Calculated properties

Compound & Symmetry & Case & Theory & Remark & Result \\
\hline
ZrAuSn2 & P4/mmm & - & HSE06 & - & heat of formation -0.34 eV/atom \\
FeCu$_{2}$SiS$_{4}$ & I$\bar{4}$2m & - & PBEsol & not the ground state; without LO-TO splitting & highest Γ-point phonon frequency 474 1/cm \\
Al$_{2}$Ga$_{2}$N$_{3}$P & Cmm2 & - & PBEsol & - & lowest optical phonon frequency at Γ (imaginary shown as negative) 147.3 1/cm \\
AlNiCo$_{2}$ & P4/mmm & [110] axis strained uniaxially by -1% & HSE06 & - & V/N 11.6 A^3/atom \\